Calculated properties

formula  space group  method  mean distance from the Pb site to its 6 nearest neighbours [Å]
PbBiSbTe4  P21/m  r2SCAN+rVV10  3.222
MgPb₂I₆  C2/m  r2SCAN+rVV10  3.223